* Zr<sub>2</sub>Ti<sub>4</sub>MoN<sub>7</sub> (P-1, No. 2), neutral missing Ti atom (v<sub>Ti</sub>) (site 2 of 2), 42-atom supercell: DFT (PBEsol) density of states within about 0.4 eV of the Fermi level 0.390 states/eV per atom
* PdIn (C2/m, No. 12): r2SCAN meta-GGA density of states within about 0.4 eV of the Fermi level 0.352 states/eV per atom
* Cu2GeS3 (Imm2), In substituting for Ge, 1 in 5: r2SCAN+D3(BJ)-ATM density of states within about 0.4 eV of the Fermi level 0.245 states/eV per atom
* AuAg<sub>2</sub> (I4/mmm, No. 139): r2SCAN+SOC density of states within about 0.4 eV of the Fermi level 0.267 states/eV per atom
* BaPt<sub>2</sub>Zn<sub>4</sub> (P4<sub>2</sub>/mnm, No. 136), Au substitutional on Pt (Au<sub>Pt</sub>), on 1 of 8 sublattice sites: HSE06 hybrid DFT density of states within about 0.4 eV of the Fermi level 0.254 states/eV per atom
* Pd<sub>13</sub>Sn<sub>2</sub> (P-1, No. 2), neutral missing Pd atom (v<sub>Pd</sub>) (site 3 of 7), 30-atom supercell: HSE06 hybrid DFT density of states within about 0.4 eV of the Fermi level 0.600 states/eV per atom
* ScHf<sub>2</sub>TaC<sub>4</sub> (P2/m, No. 10): r2SCAN+rVV10 density of states within about 0.4 eV of the Fermi level 0.139 states/eV per atom
* Ba<sub>3</sub>Au<sub>3</sub>Ag<sub>2</sub> (Cmcm, No. 63): HSE06 hybrid DFT density of states within about 0.4 eV of the Fermi level 0.389 states/eV per atom